First-principles data

With HISS, we obtain for O vacancy with added F near the amorphous Al2O3/amorphous InGaZn4O7 interface (depth in a-Al2O3 = 0.7 Å, relative to interface 1) (remark: one site in one model; shallow levels aren't counted) a stable charge across the gap of amorphous InGaZn4O7 of 1 e.